| Compound | Symmetry | Case | Functional | Remark | Result |
|---|---|---|---|---|---|
| GeHfO4 | P21/m, no. 11 | (010) surface, 5.8 Å film | DFT (PBE) | - | E_vac − E_VBM 7.46 eV |
| Sn3PtS8 | P-1 | Sb substituting for S (site 1 of 4), 1 in 16 | HSEsol | doubtful | calculated maximum gap around the Fermi energy 0.247 eV; net μ_spin per cell 1 μ_B |
| Li2Y | Fd-3m | neutral O interstitial, 24-atom cell, Y-rich | DFT (PBE) | doubtful: it includes the strain energy of another functional's geometry | defect formation energy -5.46 eV |
| CSi5 | P-6m2 | neutral Si vacancy (site 4 of 5), 36-atom cell | r2SCAN meta-GGA | - | density of states N(E) averaged over approximately E_F ± 0.4 eV 0.174 states/eV per atom |
| Mo2Se3Te | Pmn21, no. 31 | - | PBE+D3(BJ) | - | lattice parameter along the a axis 3.326 Å; lattice constant b 13.06 Å; c lattice constant 5.750 Å |
| gamma-germanium(IV) nitride | Fd-3m, no. 227 | neutral vacant Ge site (4-fold site), 28-atom cell, N-rich | r2SCAN meta-GGA | doubtful: it includes the strain energy of another functional's geometry | defect formation energy 8.31 eV |
| Al2PN | - | two-dimensional crystal | DFT (PBE) | - | calculated electronic band gap 0.94 eV |
| AlN | F-43m | (110) surface, 7.8 Å film | DFT-LDA | doubtful: it includes the strain energy of another functional's geometry | surface formation energy 2.63 J/m² |